Computed values

crystal	space group	system	method	result
ScGe₃	Cmcm	-	r2SCAN+D3(BJ)	density of states N(E) averaged over approximately EF ± 0.4 eV 0.323 states/eV per atom
YTi₂Rh₂	I4/mmm	neutral vacancy on the Y sublattice, 25-atom host supercell	DFT (PBEsol)	density of states N(E) averaged over approximately EF ± 0.4 eV 0.885 states/eV per atom
TaWMo₁₄	P4/mmm	neutral Ta on the Mo site (site 2 of 5), 32-atom host supercell	hybrid DFT (HSE06)	density of states N(E) averaged over approximately EF ± 0.4 eV 0.403 states/eV per atom
Al2B3As3Sb2	C2	Sn substituting for Al (site 2 of 2), 1 in 10	HSE12	density of states N(E) averaged over approximately EF ± 0.4 eV 0.170 states/eV per atom
Hf₆N₂O	P3̄1m	-	DFT (PBEsol)	density of states N(E) averaged over approximately EF ± 0.4 eV 0.648 states/eV per atom
Ti₄AgIn₃	Fmmm	Cd incorporated on the In sublattice (next to 4 Ag and 8 Ti), substitution level 1/12	optB88-vdW	density of states N(E) averaged over approximately EF ± 0.4 eV 1.061 states/eV per atom
Ti2Ni2Cu2InAl	P-4m2	neutral Cu-on-Ti antisite (14-fold site), 32-atom cell	HSEsol	density of states N(E) averaged over approximately EF ± 0.4 eV 0.338 states/eV per atom
Hf₂ZrTi₃N₆	P3m1	-	DFT (PBEsol)	density of states N(E) averaged over approximately EF ± 0.4 eV 0.311 states/eV per atom
Co₅IrCu₂Al₆	Pm	-	DFT (PBEsol)	density of states N(E) averaged over approximately EF ± 0.4 eV 0.695 states/eV per atom; spin polarization P close to the Fermi level -35.41 %; largest local magnetic moment (spin contribution) 1.714 μB; energy relative to the composition-weighted average of Co₃CuAl₃ and Ir₃CuAl₃ in their R3m forms -6.210 meV atom⁻¹
CaNbBi₂O₈	Cmmm	-	MVS	density of states N(E) averaged over approximately EF ± 0.4 eV 0.152 states/eV per atom
orthorhombic LaTiO3	Pnma	-	DFT (r2SCAN)	density of states N(E) averaged over approximately EF ± 0.4 eV 0.458 states/eV per atom
Ti₅Ta₅W₂	C2/m	-	hybrid DFT (HSE06)	density of states N(E) averaged over approximately EF ± 0.4 eV 0.968 states/eV per atom
BaCu₂Si	R3̄m	neutral Si on the Cu site, 32-atom host supercell	hybrid DFT (HSE06)	density of states N(E) averaged over approximately EF ± 0.4 eV 0.310 states/eV per atom
TaV₂	P6₃/mmc	neutral vacancy on the Ta sublattice, 36-atom host supercell	hybrid DFT (HSE06)	density of states N(E) averaged over approximately EF ± 0.4 eV 0.771 states/eV per atom
BaAuO₂	P6₃/mmc	F incorporated on the O sublattice, substitution level 1/16	DFT (r2SCAN)	density of states N(E) averaged over approximately EF ± 0.4 eV 1.055 states/eV per atom
SrRh6GeAs3	P-6m2	Sn substituting for As, 1 in 9	hybrid DFT (HSE06)	density of states N(E) averaged over approximately EF ± 0.4 eV 0.335 states/eV per atom
Pd3Te4	C2/m	-	SG4	density of states N(E) averaged over approximately EF ± 0.4 eV 0.516 states/eV per atom
Ca₃Ag₂Zn₂P₄	P3̄m1	La incorporated on the Ca sublattice (next to 3 Ag, 6 P and 3 Zn), substitution level 1/9	DFT (PBEsol)	density of states N(E) averaged over approximately EF ± 0.4 eV 0.216 states/eV per atom
V₁₂AuGa₃	Pmmm	neutral Au on the Ga site (site 1 of 2), 32-atom host supercell	HISS	density of states N(E) averaged over approximately EF ± 0.4 eV 0.682 states/eV per atom
Ag2ZnAsS4	I-4	neutral Ag-on-As antisite, 32-atom cell	hybrid DFT (HSE06)	density of states N(E) averaged over approximately EF ± 0.4 eV 0.163 states/eV per atom
VMo8	I4/mmm	neutral Mo vacancy (next to 8 Mo), 27-atom cell	DFT (PBEsol)	density of states N(E) averaged over approximately EF ± 0.4 eV 0.701 states/eV per atom
Hf₂RhAl₃	R3̄m	Ni incorporated on the Rh sublattice, substitution level 1/4	DFT (r2SCAN)	density of states N(E) averaged over approximately EF ± 0.4 eV 0.686 states/eV per atom
ordered Ta₀.₇₅Nb₀.₂₅C	R3̄m	-	HSE12	density of states N(E) averaged over approximately EF ± 0.4 eV 0.248 states/eV per atom
Hf₄ZnGeC₂	P6̄m2	Ti incorporated on the Hf sublattice (site 2 of 2), substitution level 1/16	DFT (PBEsol)	density of states N(E) averaged over approximately EF ± 0.4 eV 0.439 states/eV per atom